DFT results

clean Mo(110), reaction Hthd → thd* + H* (by O-H scission; Hthd = 2,2,6,6-tetramethyl-3,5-heptanedione (enol)), 1.54 nm² cell | RPBE//r2SCAN+rVV10 (remark: r2SCAN+rVV10 missed its lab check on barriers) | E_TS − E_IS, with the adsorbed state as initial state (IS): 0.58 eV | transition-state energy referenced to the reactants at infinite separation: 0.67 eV